r2SCAN gives the (110) surface of half-Heusler YPdBi (F-43m) (ending in YPdBi over YPdBi, from the bulk band edges) an ionisation energy of 3.6 eV.
r2SCAN predicts that the KGdPdO₃ (2 0 1̄) surface (C2/m) (terminated by O over K, from the bulk band edges) has an ionisation energy of 4.5 eV.
r2SCAN predicts that the rhombohedral barium bismuth oxide (0001) surface (terminated by a half-occupied layer of Bi over BaO₃, from the bulk band edges) has an ionisation energy of 3.5 eV.
HSE06 predicts that the Ba₂SrO₃ (101̄1) surface (P3̄m1) (terminated by a half-occupied layer of Ba over O and Sr, from the bulk band edges) has an ionisation energy of 3.7 eV.
r2SCAN predicts that the NaCl-type neodymium(III) nitride (1 0 0) surface (terminated by NdN over NdN, from the bulk band edges) (remark: 4f levels left out) has an ionisation energy of 3.2 eV.
HSE06 predicts that the MgInGaF₆ (21̄1̄4) surface (P312) (terminated by MgInGaF₆ over MgInGaF₆, from the bulk band edges) has an ionisation energy of 7.1 eV.
r2SCAN predicts that the ordered Mg₀.₅Zn₀.₅SiP₂ (1 1 0) surface (I4̄) (terminated by P over ZnSi, from the bulk band edges) has an ionisation energy of 5.9 eV.
HSE06 predicts that the HfMoO₄ (1 1 0) surface (C2/m) (terminated by O over Hf, from the bulk band edges) has an ionisation energy of 6.7 eV.